Computed values

[DFT (PBEsol)] B4As3P in P63mc: ΔE_mix vs. P63mc BP and P63mc BAs = 5.524 meV/atom, reciprocal of the direction-averaged inverse hole effective mass = 0.316 m0